Compound & Space group & System & Method & Remark & γ$_{surf}$ [J/m^2] \\
\hline
Y$_2$CuAl$_3$ & Cm & (010) slab, 8.9 Å thick layer & r²SCAN & - & 1.41 \\
NbW$_3$Mo & Fmm2 & (010) slab, 6.7 Å thick layer & rev-vdW-DF2 & doubtful: it includes the strain energy of another functional's geometry & 3.45 \\
CuFeSb & P4/nmm & (100) slab, 5.8 Å thick layer & PET-OMat-S (machine-learned potential) & - & 1.03 \\
WNi$_2$Cu & P4/mmm & (110) slab, 5.6 Å thick layer & PBEsol & - & 2.73 \\
KIrF$_6$ (potassium hexafluoroiridate(V)) & R$\bar{3}$m & (11$\bar{2}$0) slab, 15.2 Å thick layer & r²SCAN & - & 0.11 \\
Cu3Au-type MnPd$_3$ & - & (111) slab, 4.4 Å thick layer & PBEsol+SOC & - & 1.69 \\
K5AuCl4 & C2/m & (010) surface, 4.4 Å film & r²SCAN & - & 0.25 \\
Pb$_3$O$_4$ (trilead tetraoxide) & Pbam & (100) slab, 6.8 Å thick layer & HSE06 & - & 0.23 \\
MnRu$_5$Ga$_4$ & P4/mmm & (101) slab, 11.7 Å thick layer & PBEsol & - & 2.70 \\
ordered Hg$_{0.5}$Zn$_{0.5}$S$_{0.75}$Se$_{0.25}$ & Cm & (010) slab, 6.0 Å thick layer & HSE06 & - & 0.27 \\
orthorhombic perovskite NaCoF$_3$ & - & (100) slab, 8.4 Å thick layer & PET-OMat-S (machine-learned potential) & not the ground state & 0.54 \\
Ca$_3$Mg$_4$ & P6$_3$/m & (0001) slab, 13.6 Å thick layer & rMS-RPBEl & doubtful: it includes the strain energy of another functional's geometry & 0.49 \\
NiAl$_5$ & P$\bar{3}$m1 & (11$\bar{2}$0) slab, 4.2 Å thick layer & MACE-MPA-0 (machine-learned potential) & - & 1.12 \\
Mg3SnSe4 & I-42m & (100) surface, 6.1 Å film & r2SCAN+D3(BJ) & - & 0.80 \\
YbIr & Pm-3m & (110) surface, 6.9 Å film & PBEsol & - & 1.58 \\
AgSbSe3 & C2/m & (100) surface, 13.6 Å film & HSE06 & doubtful: it includes the strain energy of another functional's geometry & 0.28 \\
Ir3Rh & Pm-3m & (111) surface, 13.2 Å film & LDA & doubtful: it includes the strain energy of another functional's geometry & 3.12 \\
Ca2O2Cl3 & C2/m & (010) surface, 8.0 Å film & MACE-MPA-0 (machine-learned potential) & - & 0.25 \\
Au$_3$CuIn$_2$Sn$_6$ & P$\bar{3}$m1 & (10$\bar{1}$0) slab, 3.8 Å thick layer & rev-vdW-DF2 & doubtful: it includes the strain energy of another functional's geometry & 0.57 \\
CaLa$_2$Te$_3$ & P$\bar{3}$m1 & (10$\bar{1}$0) slab, 11.7 Å thick layer & LDA & doubtful: it includes the strain energy of another functional's geometry & 1.07 \\
Ir$_2$Rh & I4/mmm & (100) slab, 5.4 Å thick layer & r²SCAN & - & 3.06 \\
CdCN$_2$ (cadmium carbodiimide) & R$\bar{3}$m & (10$\bar{1}$0) slab, 5.1 Å thick layer & r²SCAN & - & 1.06 \\
Ti2IrO5 & C2/m & (100) surface, 9.6 Å film & vdW-DF2 & doubtful: it includes the strain energy of another functional's geometry & 0.51 \\
Pt$_3$In$_8$Ga & Pm$\bar{3}$m & (111) slab, 11.1 Å thick layer & PBEsol & - & 0.79 \\